With r2SCAN ΔSCF on r2SCAN+rVV10 geometries, we obtain for a surface Ir atom (bonded to 9 Ir, and to I of the adsorbate; 1.2 Å below the adsorbate-free surface's top heavy atom; one of 3 alike) beside intact adsorbed TiI4 on Ir(111)-(2×2) with 0.25 ML of O in fcc sites (coverage 0.98 per nm²) (remark: its lab check passed, but had no case like this; at best metastable, as a reacted form is lower; a bond of the surface opens) an Ir 4f7/2 binding energy (referenced to the Fermi level, calibrated to one measured line) of 60.26 eV, an Ir 4f7/2 relative binding energy (substrate line set to zero) of -0.55 eV, an initial-state contribution to the Ir 4f7/2 core-level shift relative to the substrate peak of -0.56 eV and a final-state contribution to the Ir 4f7/2 core-level shift relative to the substrate peak of 0.01 eV.